- Cu<sub>2</sub>NdLiO<sub>4</sub> (space group P4/mmm): r2SCAN meta-GGA (remark: 4f moments left out) magnetic moment 0.00 μB per atom
- ZrCa<sub>2</sub>S<sub>4</sub> (space group Pbam): r2SCAN+rVV10 magnetic moment 0.00 μB per atom